A self-trapped hole in InAlN2 (I-42d) was studied in r2SCAN meta-GGA (remark: no self-trapped carrier was found), where its polaron self-trapping energy equals 0.00 eV. Within r2SCAN meta-GGA, a self-trapped hole in SrSiN2 (P21/c) is found to have a polaron self-trapping energy of 0.05 eV, a level energy relative to the VBM (E − E_VBM) of 0.68 eV and a structural distortion energy ΔE_dist of 0.63 eV. A self-trapped electron in Sr3SnAs4 (No. 62) was studied in r2SCAN+rVV10 (remark: no self-trapped carrier was found), where its polaron self-trapping energy equals 0.00 eV. Within r2SCAN+rVV10, a self-trapped hole in MgCdSe2 (No. 160) (remark: no self-trapped carrier was found) is found to have a polaron self-trapping energy of 0.00 eV. A self-trapped electron in Sr5Ga6O14 (No. 14) was studied in r2SCAN meta-GGA (remark: no self-trapped carrier was found), where its polaron self-trapping energy equals 0.00 eV. A self-trapped electron in double perovskite Ba2YSbO6 was studied in r2SCAN meta-GGA, where its polaron self-trapping energy equals 0.74 eV, its trap level below the conduction band edge equals 2.21 eV and its structural distortion energy ΔE_dist equals 1.47 eV. Within r2SCAN meta-GGA, a self-trapped hole in AuGaS2 (No. 9) (remark: no self-trapped carrier was found) is found to have a polaron self-trapping energy of 0.00 eV. Within r2SCAN meta-GGA, a self-trapped electron in thenardite-type Ag2SO4 (remark: no self-trapped carrier was found) is found to have a polaron self-trapping energy of 0.00 eV. A self-trapped electron in C10H12CdN4O4 (P-1) was studied in r2SCAN+rVV10, where its polaron self-trapping energy equals 0.33 eV, its trap level below the conduction band edge equals 1.28 eV, its structural distortion energy ΔE_dist equals 0.95 eV and its hopping energy barrier E_hop equals 0.19 eV. A self-trapped electron in MoO3 (No. 33) was studied in r2SCAN meta-GGA (remark: no self-trapped carrier was found), where its polaron self-trapping energy equals 0.00 eV. Within r2SCAN+rVV10, a self-trapped hole in Ga2Te3 (Cc) (remark: no self-trapped carrier was found) is found to have a polaron self-trapping energy of 0.00 eV. Within r2SCAN meta-GGA, a self-trapped electron in CaMg3GeN4 (No. 8) (remark: no self-trapped carrier was found) is found to have a polaron self-trapping energy of 0.00 eV.